Calculated properties

With DFT-r2SCAN, we obtain for full-Heusler Ru2VSi a mass density of 9.11 g cm⁻³, an E_hull (compound itself excluded from the hull) of -76 meV per atom, a cohesive energy Ec of 6.13 eV per atom and a Fermi-level density of states of 0.51 per eV per atom.